Computed values

transition-state theory on HSE06-D3(BJ)//r²SCAN+rVV10 predicts that HfCl4 adsorbed on a full inhibitor layer of butyl(dimethylamino)dimethylsilane (bound by SiMe2(nBu)(NMe2) + H* → SiC6H15* + C2H7N; 2.5 per nm²) on a-HfO₂ (6.7 OH/nm²) (surface cell area 1.19 nm²) (remark: not checked against measurements; one patch of a glass that a learned potential made; with estimated vibrations) has an activation energy for molecular desorption from the Arrhenius equation at 250 °C of 0.52 eV, a log10(k_des/s⁻¹) for molecular desorption at 150 °C of 10.2, a log10(k_des/s⁻¹) for molecular desorption at 250 °C of 11.5 and a log10(k_des/s⁻¹) for molecular desorption at 350 °C of 12.2.